SnGe7Si4 in P3m1, Al substituting for Si (next to 1 Si and 3 Sn), 1 in 12 by LAK → calculated E_LUMO − E_HOMO 0.000 eV
Ca3P2O8 in R-3m by DFT-PBE → enthalpy of formation -2.79 eV/atom; vs expt.: Ca3P2O8 (β, R3c): formation enthalpy -4120.8 kJ/mol, or -3.2853 eV/atom (single crystal, 298 K)
Ga3PAs2 in Imm2, no. 44, N dopant on a P site, 1 in 5 by DFT-PBEsol → lattice parameter a 3.902 angstrom, lattice parameter b 11.72 angstrom, c 5.514 angstrom, mean dopant–neighbour distance over the 4 closest atoms 2.033 angstrom, change in average atomic volume -3.530 %
PdAu in R-3m, no. 166, neutral vacant Au site, under -0.5% of biaxial strain in the (0001) plane ({111} on the underlying cubic axes), 32-atom cell, Pd-rich by PET-OMat-S (machine-learned potential) → ΔE_f 0.73 eV
Cs3KAg2Bi2 in Pm by DFT-PBE (remark: doubtful) → mean electronic dielectric constant ε_∞ 7.850, mean long-wavelength refractive index 2.802
W2PN3 in Cm, no. 8 by DFT-PBEsol → enthalpy of formation -0.33 eV/atom
Mn2Co21B6 in Fm-3m, no. 225, Pt dopant on a Co site (12-fold site), 1 in 21 by DFT-PBEsol → ΔE_sub 0.23 eV
(010)-oriented monoclinic Ga2Se3 surface, 5.8 Å film by MACE-MPA-0 (machine-learned potential) → surface energy σ 0.26 J m-2
MoOS in F-43m, (110) surface, 9.8 Å film by SevenNet-0 (machine-learned potential) → surface energy σ -0.37 J m-2
In2Ga2SSe3 in P3m1, no. 156, Ge dopant on a Ga site (next to 1 Ga and 3 Se), 1 in 8 by PBE+D3(BJ) → ΔE_sub 1.38 eV
Si3GeSn2 in P3m1, no. 156, neutral Sn-on-Ge antisite defect, 24-atom cell, from the pure elements by MACE-MPA-0 (machine-learned potential) → ΔE_f 0.44 eV
W3MoSe4Te4 in P3m1, no. 156, neutral vacant W site (next to 6 Se), 36-atom cell by rev-vdW-DF2 → average outward relaxation of the first-neighbor shell around the defect 0.062 angstrom, maximum host-atom displacement 0.107 angstrom
Ta3Ga2, (100) film, about 10 Å thick, with B for the outermost Ga by DFT-PBEsol → work function φ 4.29 eV
CoNi4Si10 in Immm, no. 71, neutral vacant Ni site (site 1 of 2), 30-atom cell, from the pure elements by SevenNet-l3i5 (machine-learned potential) → ΔE_f 1.41 eV
(0001)-oriented alpha-quartz GeO2 surface, 9.5 Å film by DFT-PBEsol → electron affinity χ 4.90 eV
SrPbTiSnO6 in R3m by MACE-MPA-0 (machine-learned potential) → frequency of the highest optical mode at Γ in the computed cell 738.2 1/cm